Calculated properties

| crystal | system | functional | IP [eV] | experiment |
|---|---|---|---|---|
| GaAs | (110) surface, 12.2 Å thick | r²SCAN | 5.20 | ionisation energy = 5.47 eV ((110) face, 300 K, photoelectric threshold) |